Simulation summary

B20 RuSi, palladium in an interstitial position
functional: r2SCAN
distance from the Pd atom to its nearest neighbour, Si (charge 0): 2.14 Å
distance from the Pd atom to its nearest neighbour, Si (charge -1): 2.14 Å